Calculated properties

Sc₂Pt₄GaAl(10-11) surface (#164), half a layer of Al termination above Sc by DFT (r2SCAN) -> half the trace of the surface stress tensor (tensile positive) 0.4 N/m
Ba₆Bi₃O(110) surface (#36), Ba termination above Bi and Ba by r2SCAN+rVV10 -> half the trace of the surface stress tensor (tensile positive) 0.2 N/m
δ-Ni2Al3 (P-3m1), (10-10) surface, ending in half a plane of Al over NiAl by DFT (r2SCAN) -> half the trace of the surface stress tensor (tensile positive) 1.1 N/m
Y₂B₅(111) surface (#14), 2 B termination above 3 Y by DFT (r2SCAN) -> half the trace of the surface stress tensor (tensile positive) 1.4 N/m
D022 TaPd₃(101) surface, half a layer of Pd termination above Pd and Ta by DFT (r2SCAN) -> half the trace of the surface stress tensor (tensile positive) 2.9 N/m
tetragonal BaNi₂As₂(103) surface (#139), Ni termination above As by DFT (r2SCAN) -> half the trace of the surface stress tensor (tensile positive) 0.1 N/m
Mn₃Ni(0001) surface (#194), Mn₃Ni termination above Mn₃Ni by DFT (r2SCAN) -> half the trace of the surface stress tensor (tensile positive) 0.9 N/m
CsCl-type TiCo(111) surface, half a layer of Ti termination above Co by DFT (r2SCAN) -> half the trace of the surface stress tensor (tensile positive) 2.3 N/m
K₂NiO₂(110) surface (#139), K₂NiO₂ termination above K₂NiO₂ by r2SCAN+U -> half the trace of the surface stress tensor (tensile positive) 0.5 N/m
FeCr2S4 (C2/m), (20-1) surface, ending in S over Cr by DFT (r2SCAN) -> half the trace of the surface stress tensor (tensile positive) 0.6 N/m
SnMoO4 (I41md), (100) surface, ending in O over SnMoO2 by DFT (r2SCAN) -> half the trace of the surface stress tensor (tensile positive) 1.1 N/m
EuSn₃(110) surface (#221), half a layer of Sn termination above EuSn by DFT (r2SCAN) -> half the trace of the surface stress tensor (tensile positive) 0.3 N/m
Y₂Ir₅B₄(010) surface (#69), half a layer of Y₂Ir termination above 2 B by DFT (r2SCAN) -> half the trace of the surface stress tensor (tensile positive) 1.4 N/m
TaNb5 (Cmmm), (110) surface, ending in half a plane of Nb over Nb, Nb and Ta by DFT (r2SCAN) -> half the trace of the surface stress tensor (tensile positive) 1.4 N/m
ZnMoO4 (P-1), (01-1) surface, ending in O over 2 O by DFT (r2SCAN) -> half the trace of the surface stress tensor (tensile positive) 1.5 N/m
Y₃Ga₉Al₂(100) surface (#71), Y₃Ga₉Al₂ termination above Y₃Ga₉Al₂ by DFT (r2SCAN) -> half the trace of the surface stress tensor (tensile positive) 2.8 N/m